Q: What does HSE06 on r2SCAN geometries give for an O atom (bonded to 2 Ga and 1 Zn; to 3 Ga and 1 Zn without the defect; 2.65 Å from the defect) at an O vacancy (charge 0; the missing O was bonded to 1 In, 2 Ga and 1 Zn; nearest metals Ga at 1.6 Å, In at 1.7 Å, Ga at 2.1 Å, Zn at 2.5 Å and Zn at 3.6 Å) in amorphous multicomponent oxide with In, Ga and Zn cations in a mole ratio of 1:2:1 (remark: such values missed their lab check; a learned potential made the glass)?
A: The ¹⁷O quadrupolar coupling constant C_Q is -5.56 MHz.

Task: estimate the LAK on r2SCAN geometries result for an O atom (bonded to 2 In and 1 Ga; 2.98 Å from the defect) at an O vacancy holding two H (charge 0; as two H on metals; the missing O was bonded to 2 In and 1 Ga; nearest metals Ga at 1.8 Å, In at 2.3 Å, Zn at 2.8 Å, In at 2.9 Å and Zn at 3.5 Å) in a-InGaZnO4 cooled at a rate of 270 × 10¹² K/s (remark: such values missed their lab check; a learned potential made the glass; includes a lasting rearrangement of the glass).
Answer: ¹⁷O quadrupolar coupling constant C_Q 5.00 MHz

Task: estimate the HSE06 on r2SCAN geometries result for an O atom (bonded to 3 Ga at 1.82 to 2.04 Å) in Ga-Zn-O in the amorphous phase (Ga:Zn at. ratio 5:1) (defect-free, melt-quenched sample 2) (remark: such values missed their lab check; a learned potential made the glass).
Answer: ¹⁷O quadrupolar coupling constant C_Q 3.73 MHz

Q: What does HSE06 on r2SCAN geometries give for an O atom (bonded to 3 In and 1 Zn; 2.70 Å from the defect) at interstitial H (charge -1; as H on metal; nearest metals Zn at 1.6 Å, Zn at 1.9 Å, Zn at 2.1 Å, Zn at 2.3 Å and Zn at 3.0 Å) in amorphous multicomponent oxide with In, Ga and Zn cations in a mole ratio of 2:1:3 (remark: such values missed their lab check; a learned potential made the glass; usually not the lowest form at this charge)?
A: The ¹⁷O quadrupolar coupling constant C_Q is 1.83 MHz.

Q: What does HSE06 on r2SCAN geometries give for an O atom (bonded to 3 Ga at 1.84 to 1.92 Å) (the 2nd highest in coupling of 3 such) in a-Ga2O3 (defect-free, melt-quenched sample 4) (remark: such values missed their lab check; a learned potential made the glass)?
A: The ¹⁷O quadrupolar coupling constant C_Q is 4.17 MHz.

Q: What does HSE06 on r2SCAN geometries give for an O atom (bonded to 4 In at 2.04 to 2.42 Å) in In-Zn-O in the amorphous phase (In:Zn at. ratio 2:1) (defect-free, melt-quenched sample 2) (remark: such values missed their lab check; a learned potential made the glass)?
A: The ¹⁷O quadrupolar coupling constant C_Q is -2.17 MHz.

Q: What does HSE06 on r2SCAN geometries give for an O atom (neighbours Ga at 1.87 Å (which has 4 O), In at 2.13 Å (4 O), In at 2.28 Å (6 O), In at 2.40 Å (6 O); H at 2.15 Å; 2.15 Å from the defect) at an O vacancy holding one H (charge -1; as H on metal; the missing O was bonded to 2 In and 2 Ga; nearest metals In at 1.5 Å, Zn at 1.7 Å, In at 2.3 Å, Ga at 2.8 Å and Ga at 3.7 Å) in amorphous multicomponent oxide with In, Ga and Zn cations in a mole ratio of 4:2:3 (remark: such values missed their lab check; a learned potential made the glass; metals trap two of the electrons, and in HSE06 such forms are almost never as stable as charge +1)?
A: The ¹⁷O quadrupolar coupling constant C_Q is 3.65 MHz and the electric field gradient asymmetry parameter is 0.83.

Q: What does r2SCAN with semicore states give for an O atom (bonded to 1 In, 1 Ga and 1 Zn at 1.81 to 2.14 Å) in amorphous multicomponent oxide with In, Ga and Zn cations in a mole ratio of 3:1:2 (defect-free, melt-quenched sample 3) (remark: such values missed their lab check; a learned potential made the glass)?
A: The ¹⁷O quadrupolar coupling constant C_Q is 4.99 MHz.

Task: estimate the LAK on r2SCAN geometries result for an O atom (bonded to 4 Zn at 1.93 to 2.01 Å) in Ga-Zn-O in the amorphous phase (Ga:Zn at. ratio 1:1) (defect-free, melt-quenched sample 2) (remark: such values missed their lab check; a learned potential made the glass).
Answer: ¹⁷O quadrupolar coupling constant C_Q 1.54 MHz

Task: estimate the DFT (r2SCAN) result for an O atom (bonded to 2 In and 1 Zn at 1.96 to 2.22 Å) in amorphous In-Ga-Zn oxide (In:Ga:Zn = 3:1:1) (defect-free, quenched sample 4) (remark: such values missed their lab check; a learned potential made the glass).
Answer: ¹⁷O quadrupolar coupling constant C_Q 4.88 MHz and electric field gradient asymmetry parameter 0.40

Task: estimate the HSE06 on r2SCAN geometries result for an O atom (bonded to 3 In and 1 Ga; 2.85 Å from the defect) at an O vacancy holding two H (charge +2; as one H on metal and a hydroxyl; the missing O was bonded to 1 In and 2 Ga; nearest metals Ga at 1.6 Å, In at 2.1 Å, Ga at 2.7 Å, Ga at 3.0 Å and In at 3.2 Å) in In-Ga-O in the amorphous phase (In:Ga at. ratio 1:1) (remark: such values missed their lab check; a learned potential made the glass; the sign means little, as η is near 1).
Answer: ¹⁷O quadrupolar coupling constant C_Q 2.73 MHz

Q: What does DFT (r2SCAN) give for an O atom (bonded to 4 In; 3.56 Å from the defect) at interstitial H (charge +1; as a hydroxyl; nearest metals In at 2.5 Å, In at 2.6 Å, In at 2.8 Å, In at 2.9 Å and In at 2.9 Å) in amorphous In-Ga oxide (In:Ga = 3:1) (remark: such values missed their lab check; a learned potential made the glass)?
A: The ¹⁷O quadrupolar coupling constant C_Q is -2.72 MHz and the electric field gradient asymmetry parameter is 0.67.

Q: What does DFT (r2SCAN) give for an O atom (of a hydroxyl; neighbours In at 2.16 Å (which has 5 O), In at 2.18 Å (5 O); H at 0.982 Å; 0.98 Å from the defect) at an O vacancy holding two H (charge +2; as one H on metal and a hydroxyl; the missing O was bonded to 3 In and 1 Ga; nearest metals In at 2.2 Å, In at 2.2 Å, In at 2.3 Å, Ga at 2.4 Å and In at 3.1 Å) in amorphous multicomponent oxide with In, Ga and Zn cations in a mole ratio of 4:1:1 (remark: such values missed their lab check; a learned potential made the glass; the sign means little, as η is near 1)?
A: The ¹⁷O quadrupolar coupling constant C_Q is 5.63 MHz and the electric field gradient asymmetry parameter is 0.84.

Q: What does DFT (r2SCAN) give for an O atom (bonded to 3 In and 2 Zn at 2.04 to 2.40 Å) in In-Zn-O in the amorphous phase (In:Zn at. ratio 1:5) (defect-free, melt-quenched sample 2) (remark: such values missed their lab check; a learned potential made the glass)?
A: The ¹⁷O quadrupolar coupling constant C_Q is 2.41 MHz and the electric field gradient asymmetry parameter is 0.55.

Task: estimate the LAK on r2SCAN geometries result for an O atom (bonded to 1 Ga and 3 Zn at 1.85 to 2.42 Å) in amorphous multicomponent oxide with In, Ga and Zn cations in a mole ratio of 1:1:4 (defect-free, melt-quenched sample 4) (remark: such values missed their lab check; a learned potential made the glass).
Answer: ¹⁷O quadrupolar coupling constant C_Q 2.53 MHz

Q: What does DFT (r2SCAN) give for an O atom (neighbours Zn at 1.86 Å (which has 3 O), Zn at 2.00 Å (4 O), Zn at 2.03 Å (4 O), In at 2.17 Å (5 O); 2.91 Å from the defect) at an O vacancy holding one H (charge +1; as H on metal; the missing O was bonded to 1 In and 2 Zn; nearest metals Zn at 1.9 Å, In at 2.1 Å, Zn at 2.4 Å, Zn at 3.0 Å and Zn at 3.0 Å) in amorphous In-Ga-Zn oxide (In:Ga:Zn = 1:3:6) (remark: such values missed their lab check; a learned potential made the glass)?
A: The ¹⁷O quadrupolar coupling constant C_Q is -1.89 MHz and the electric field gradient asymmetry parameter is 0.69.

Task: estimate the HSE06 on r2SCAN geometries result for an O atom (bonded to 3 In; 3.49 Å from the defect) at an O vacancy (charge 0; the missing O was bonded to 2 In and 1 Ga; nearest metals In at 1.6 Å, In at 1.8 Å, In at 2.7 Å, Ga at 2.8 Å and Ga at 3.4 Å) in amorphous multicomponent oxide with In, Ga and Zn cations in a mole ratio of 2:1:1 (remark: such values missed their lab check; a learned potential made the glass).
Answer: ¹⁷O quadrupolar coupling constant C_Q 4.52 MHz

Task: estimate the LAK on r2SCAN geometries result for an O atom (bonded to 1 Ga and 2 Zn; 2.75 Å from the defect) at an O vacancy (charge 0; the missing O was bonded to 2 Ga and 1 Zn; nearest metals Ga at 1.5 Å, Ga at 1.6 Å, Zn at 2.0 Å, Zn at 2.7 Å and Zn at 3.6 Å) in Ga-Zn-O in the amorphous phase (Ga:Zn at. ratio 1:2) (remark: such values missed their lab check; a learned potential made the glass).
Answer: ¹⁷O quadrupolar coupling constant C_Q 4.57 MHz

Q: What does LAK on r2SCAN geometries give for an O atom (bonded to 2 In and 1 Ga; 2.63 Å from the defect) at interstitial H (charge -1; as H on metal; nearest metals Ga at 1.8 Å, In at 1.8 Å, In at 2.9 Å, Ga at 3.0 Å and Ga at 3.3 Å) in In-Ga-O in the amorphous phase (In:Ga at. ratio 2:1) (remark: such values missed their lab check; a learned potential made the glass; usually not the lowest form at this charge; the sign means little, as η is near 1)?
A: The ¹⁷O quadrupolar coupling constant C_Q is -3.71 MHz.

Q: What does r2SCAN with semicore states give for an O atom (bonded to 2 In and 1 Ga at 1.85 to 2.16 Å) in amorphous In-Ga-Zn oxide (In:Ga:Zn = 2:2:1) (defect-free, quenched sample 7) (remark: such values missed their lab check; a learned potential made the glass)?
A: The ¹⁷O quadrupolar coupling constant C_Q is 4.20 MHz.

Q: What does LAK on r2SCAN geometries give for an O atom (bonded to 2 In, 1 Ga and 1 Zn; 2.83 Å from the defect) at an O vacancy holding two H (charge +2; as one H on metal and a hydroxyl; the missing O was bonded to 2 In and 1 Zn; nearest metals In at 1.9 Å, Zn at 2.3 Å, In at 2.6 Å, Ga at 2.9 Å and Ga at 3.3 Å) in amorphous multicomponent oxide with In, Ga and Zn cations in a mole ratio of 3:2:1 (remark: such values missed their lab check; a learned potential made the glass)?
A: The ¹⁷O quadrupolar coupling constant C_Q is 2.07 MHz.

Task: estimate the DFT (r2SCAN) result for an O atom (bonded to 4 In; 2.91 Å from the defect) at an O vacancy holding one H (charge -1; as H on metal; the missing O was bonded to 3 In; nearest metals In at 1.9 Å, In at 2.0 Å, In at 2.4 Å, In at 2.7 Å and Zn at 4.0 Å) in In-Zn-O in the amorphous phase (In:Zn at. ratio 5:1) (remark: such values missed their lab check; a learned potential made the glass; the structure isn't a minimum in HSE06; it may ionize in a larger cell; metals trap two of the electrons, and in HSE06 such forms are almost never as stable as charge +1; the sign means little, as η is near 1).
Answer: ¹⁷O quadrupolar coupling constant C_Q 1.20 MHz and electric field gradient asymmetry parameter 0.95

Task: estimate the LAK on r2SCAN geometries result for an O atom (bonded to 1 Ga and 3 Zn; to 1 In, 1 Ga and 2 Zn without the defect; 3.82 Å from the defect) at interstitial H (charge +1; as a hydroxyl; nearest metals Ga at 2.5 Å, Zn at 2.7 Å, In at 2.8 Å, Ga at 3.4 Å and Ga at 3.4 Å) in amorphous multicomponent oxide with In, Ga and Zn cations in a mole ratio of 1:3:2 (remark: such values missed their lab check; a learned potential made the glass).
Answer: ¹⁷O quadrupolar coupling constant C_Q -3.43 MHz

Q: What does DFT (r2SCAN) give for an O atom (bonded to 3 In; 2.42 Å from the defect) at interstitial H (charge +1; as a hydroxyl; nearest metals In at 2.5 Å, In at 2.6 Å, In at 2.7 Å, In at 2.8 Å and In at 3.0 Å) in amorphous In2O3 (remark: such values missed their lab check; a learned potential made the glass)?
A: The ¹⁷O quadrupolar coupling constant C_Q is 5.15 MHz and the electric field gradient asymmetry parameter is 0.35.